Computed values

r2SCAN+rVV10 run on ScOs3B4 (space group No. 63) finished: theoretical Eg = 0.00 eV
hybrid DFT (HSE06) run on SrAlGeH (space group No. 156) finished: theoretical Eg = 1.21 eV